DFT results

Formula; Space group; System; Theory; Result
orthorhombic ordered Hf0.5Zr0.5O2; Pban; -; r2SCAN; "lattice constant a 5.069 Å; lattice constant b 5.198 Å; lattice constant c 5.065 Å"
(101) L10 AlTi surface; -; 6.9-Å-thick slab; r2SCAN; density of states within about 0.2 eV of the Fermi level 1.166 states/eV per atom